Computed values

With DFT-PBEsol, we obtain for FeSbV (space group No. 216) (-2.4% (001) biaxial strain, out-of-plane dimension fixed) a mean nearest-neighbour (NN) spacing of 2.438 Å, a shortest V–neighbor distance in the first coordination shell of 2.438 Å and a longest V bond length in the first coordination shell of 2.438 Å.